Simulation summary

* unsupported 5-cation-layer HfO2 (101) slab cleaved from the tetragonal P42/nmc phase, Miller indices referred to a 3.6 × 3.6 × 5.2 Å cell, 1 H2O adsorbed per 45 Å² surface cell on each side: r2SCAN+rVV10 (remark: not checked against measurements) mean bond length of surface oxygen with 3 cation neighbours 2.16 angstrom, average net atomic charge (Bader) of surface oxygen with 3 cation neighbors -1.34 e, mean bond length of surface oxygen with 4 cation neighbours 2.19 angstrom, average net atomic charge (Bader) of surface oxygen with 4 cation neighbors -1.33 e, average metal–OH bond length of surface μ_1-OH 2.00 angstrom, ⟨q_Bader⟩ of μ_1-OH at the surface -0.65 e
* vacuum-separated ZrO2 (101) slab containing 8 cation planes and constructed from the non-centrosymmetric orthorhombic structure (space group Pca2_1), polar axis ∥ c, 3 O_ads (peroxide)/37 Å² on each face: r2SCAN+rVV10 (remark: not checked against measurements) mean M–(μ_3-O) bond distance on the face with negative bound charge 2.08 angstrom, average net Bader charge of O with 3 cation neighbors at the P− surface -1.28 e, mean bond length of peroxide O bound to 1 cation (at the polarization's negative face) 2.03 Å, mean Bader charge of peroxide O bound to 1 cation (at the polarization's negative face) -0.56 e, mean bond length of peroxide O bound to 2 cations (at the polarization's negative face) 2.21 Å, mean Bader charge of peroxide O bound to 2 cations (at the polarization's negative face) -0.66 e